SOGGA predicts that Rh_Fe (next to 4 Fe and 4 Ge) in Co1 Fe2 Ge1 (#216) (1/16 substitution) (remark: doubtful: it includes the strain energy of another functional's geometry) has a substitution energy of -0.2 eV.
vdW-DF3-opt1 predicts that Sb substituting for Sn in MgCo2Sn (P4/mmm) (1 in 8) (remark: doubtful: it includes the strain energy of another functional's geometry) has a substitution energy of 0.1 eV.